Computed values

Crystal & Symmetry & Case & Functional & Result \\
\hline
MgHg2S3 & Immm, orthorhombic & lattice fixed to that of MgCd2S3 & optB86b-vdW & density of states within about 0.2 eV of the Fermi level 0.287 states/eV per atom \\
ordered Sc0.25In0.25Al0.5N & C2/m, monoclinic & +0.8% biaxial strain parallel to (100) & r²SCAN & volume 10.3 Å³/atom \\
SrNb2O6 & Pbam, orthorhombic & - & PBE0-1/3 & shear modulus (Hill average) 61.45 GPa; Young's modulus (Hill average) 159.2 GPa; highest zone-centre vibration of the computed cell 907.8 cm⁻¹; Poisson's ratio (Hill average) 0.295; longitudinal speed of sound in a polycrystal 6.395 km/s; transverse speed of sound in a polycrystal 3.448 km/s \\
ordered CdS0.5Se0.25Te0.25 & Cm, monoclinic & - & Stillinger-Weber (force field) & bulk modulus 54 GPa \\